Simulation summary

Calculations on cubic Al5O12Sc3 [Ia-3d, no. 230] with DFT (r2SCAN) yield a density of 3.86 g/cm³, an energy above competing phases of 27 meV/atom and a cohesive energy of 6.69 eV/atom. Calculations on C6H8BN3 [Cc] with r2SCAN+D4 yield a bulk modulus of 20 GPa. Calculations on orthorhombic AlCuTe2Zr5 [Cmc2_1, no. 36] with r2SCAN+rVV10 yield a shear modulus of 45 GPa and a Young's modulus of 117 GPa. Calculations on cubic AgCu3O2 [I4_132, no. 214] with r2SCAN+U yield a net magnetic moment of 0.00 μB/atom. With DFT (r2SCAN), we obtain for cubic GaMgOsTa [F-43m, no. 216] a calculated least direct gap of 1.05 eV and a calculated band gap with spin-orbit coupling of 0.81 eV. With r2SCAN+rVV10, we obtain for tetragonal Ge2Ir2Sr [I4/mmm, no. 139] a rise of the highest Raman-active line for 1% of linear compression of 13.0 cm⁻¹. With r2SCAN+rVV10, we obtain for the cubic C6Cs2N6ReSc(100) surface [Fm-3m, no. 225] a surface energy of 0.62 J/m2. With DFT (r2SCAN), we obtain for the cubic LaNiSb(310) surface [F-43m, no. 216] (ISPIN = 1) a surface energy of 0.98 J/m2.